Simulation summary

Task: estimate the BLYP result for substitutional chlorine on the oxygen site (Cl_O) in tetragonal Sr5Bi2O2 [P4/mmm] (substitution level 1/8) (remark: doubtful: it includes the strain energy of another functional's geometry).
Answer: energy of substitution 2.2 eV

Task: estimate the r²SCAN+rVV10 result for Zn substituting for Pt (next to 4 Au and 8 Pt) in CrPt6Au [P4/mmm] (1 in 24).
Answer: DOS near EF (about ±0.4 eV) 0.957 states/eV per atom, spin polarisation of the electronic states near the Fermi level 26.57 %, net magnetic moment of the simulation cell (spin only) 10.42 μ_B and largest local spin magnetic moment μ_spin 2.882 μ_B

Q: What does r2SCAN meta-GGA give for the (10-11) facet of rhombohedral Ta2Nb2C3 [R-3m] (thickness t = 10.7 Å) (remark: doubtful: the cells may differ in a second way, such as a distortion that only some of them made, so their differences needn't come from the stated change)?
A: The DOS near EF (about ±0.2 eV) is 0.383 states/eV per atom.

Q: What does DFT (PBEsol) give for a neutral vacancy on the carbon sublattice (V_C) in rhombohedral Hf2GaC [R-3m] (28 atoms per supercell)?
A: The DOS near EF (about ±0.4 eV) is 0.377 states/eV per atom.